## cubic Cs1 K2 P1 (Fm$\bar{3}$m)
r²SCAN+rVV10 results
volume per atom: 32.5 Å³ per atom